r2SCAN + T-matrix and Boltzmann transport gives a Fe dopant on an Al site (Fe(Al)) in zinc-blende aluminium antimonide (neutral defect with 5 unpaired electrons, concentration 1 × 10²⁰ cm⁻³, T = 300 K, RTA) (remark: this method missed its lab check; leaves out scattering by the defect's spin or reorientation) a phonon frequency at 50% cumulative lattice thermal conductivity of 1.4 THz and a mean free path below which phonons carry 50% of the heat of 240 nm. PBEsol (partly with r2SCAN force constants) + T-matrix and Boltzmann transport predicts that a C dopant on a Se site (C(Se)) in zinc-blende ZnSe (BTE-RTA, T = 300 K, q = -2, n_def = 1e20 cm⁻³, carrier-phonon scattering not included) (remark: the same calculation in r2SCAN missed its lab check on dopants that give free carriers; the defect's scattering is probably a little low) has a phonon frequency at 50% cumulative lattice thermal conductivity of 1.1 THz and a mean free path below which phonons carry 50% of the heat of 200 nm. r2SCAN + T-matrix and Boltzmann transport predicts that a Fe dopant on an In site (Fe(In)) in ZnInGaO4 (IGZO) (space group R3m) (ordered cell, q = +1, 4 unpaired spins, no phonon-electron scattering, n_def = 1e20 cm⁻³, 300 K, BTE-RTA) (remark: this method missed its lab check on dopants that give free carriers; the defect's scattering is probably a little low; leaves out scattering by the defect's spin or reorientation; the change in the bonds probably reaches beyond the atoms calculated; the real, disordered material conducts heat much less well) has a phonon frequency at 50% cumulative lattice thermal conductivity of 1.5 THz and a mean free path below which phonons carry 50% of the heat of 230 nm. PBEsol (partly with r2SCAN force constants) + T-matrix and Boltzmann transport gives an interstitial Al atom (Al(i)) in zinc-blende gallium monophosphide (space group F-43m) (BTE-RTA, T = 300 K, q = +1, n_def = 1e20 cm⁻³, carrier-phonon scattering not included) (remark: the same calculation in r2SCAN missed its lab check on dopants that give free carriers; the defect's scattering is probably a little low; may not be converged in the phonon mesh) a phonon frequency at 50% cumulative lattice thermal conductivity of 1.2 THz and a mean free path below which phonons carry 50% of the heat of 720 nm. r2SCAN + T-matrix and Boltzmann transport predicts that a Cd dopant on a Ga site (Cd(Ga)) in β-gallia (octahedral Ga site, -1 charge state, phonon-carrier scattering neglected, defect concentration 1×10²⁰ cm⁻³, 300 K, RTA) (remark: this method missed its lab check on dopants that give free carriers; the defect's scattering is probably a little low) has a phonon frequency at 50% cumulative lattice thermal conductivity of 2.0 THz and a mean free path below which phonons carry 50% of the heat of 75 nm. PBEsol (partly with r2SCAN force constants) + T-matrix and Boltzmann transport gives a Ni substitutional (Ni(C)) in cubic diamond (carbon) (BTE-RTA, T = 300 K, q = +2, n_def = 1e20 cm⁻³, carrier-phonon scattering not included) (remark: the same calculation in r2SCAN missed its lab check on dopants that give free carriers; from a small supercell, whose images affect the defect strongly) a phonon frequency at 50% cumulative lattice thermal conductivity of 10 THz and a mean free path below which phonons carry 50% of the heat of 250 nm. HSE06 (partly with r2SCAN force constants) + T-matrix and Boltzmann transport predicts that a Hf dopant on a Ga site (Hf(Ga)) in ZB gallium monoarsenide (uncharged, spin moment 1 μB per defect, 1e20 defects per cm³, 300 K, single-mode relaxation time approximation) (remark: the same calculation in r2SCAN missed its lab check; leaves out scattering by the defect's spin or reorientation; from a small supercell, whose images affect the defect strongly; the force constants are rough) has a phonon frequency at 50% cumulative lattice thermal conductivity of 1.9 THz and a mean free path below which phonons carry 50% of the heat of 92 nm. PBEsol (partly with r2SCAN force constants) + T-matrix and Boltzmann transport gives Cr on In's site in bixbyite In2O3 (space group Ia-3) (C2-symmetric In site, neutral, 3 unpaired electrons, 1e20 defects/cm³, 300 K, relaxation-time approximation) (remark: the same calculation in r2SCAN missed its lab check; leaves out scattering by the defect's spin or reorientation; sensitive to a small gap between the defect's levels) a phonon frequency at 50% cumulative lattice thermal conductivity of 1.5 THz and a mean free path below which phonons carry 50% of the heat of 130 nm. PBEsol (partly with r2SCAN force constants) + T-matrix and Boltzmann transport predicts that a C dopant on an O site (C(O)) in tetragonal germanium oxide (1 × 10²⁰ cm⁻³ defects in the -1 charge state, 1 unpaired electron each, at 300 K in the relaxation time approximation, excluding scattering by free carriers) (remark: the same calculation in r2SCAN missed its lab check on dopants that give free carriers; the defect's scattering is probably a little low; leaves out scattering by the defect's spin or reorientation) has a phonon frequency at 50% cumulative lattice thermal conductivity of 3.8 THz and a mean free path below which phonons carry 50% of the heat of 61 nm. r2SCAN + T-matrix and Boltzmann transport gives a Zr dopant on an Al site (Zr(Al)) in wurtzite aluminium nitride (RTA at 300 K, q = -1, S = 2/2, n_def = 1×10²⁰ cm⁻³, without phonon–carrier scattering) (remark: this method missed its lab check on dopants that give free carriers; the defect's scattering is probably a little low; leaves out scattering by the defect's spin or reorientation) a phonon frequency at 50% cumulative lattice thermal conductivity of 3.1 THz and a mean free path below which phonons carry 50% of the heat of 220 nm. HSE06 (partly with r2SCAN force constants) + T-matrix and Boltzmann transport gives an As dopant on an O site (As(O)) in sapphire (aluminium oxide) (uncharged, spin moment 1 μB per defect, 1e20 defects per cm³, 300 K, single-mode relaxation time approximation) (remark: the same calculation in r2SCAN missed its lab check; leaves out scattering by the defect's spin or reorientation) a phonon frequency at 50% cumulative lattice thermal conductivity of 4.1 THz and a mean free path below which phonons carry 50% of the heat of 37 nm. PBEsol (partly with r2SCAN force constants) + T-matrix and Boltzmann transport gives As on O's site in wurtzite BeO (space group P63mc) (neutral, 1 unpaired electron, 1e20 defects/cm³, 300 K, relaxation-time approximation) (remark: the same calculation in r2SCAN missed its lab check; leaves out scattering by the defect's spin or reorientation; from a small supercell, whose images affect the defect strongly; rough, as an atom is too loosely held to be harmonic) a phonon frequency at 50% cumulative lattice thermal conductivity of 11 THz and a mean free path below which phonons carry 50% of the heat of 27 nm.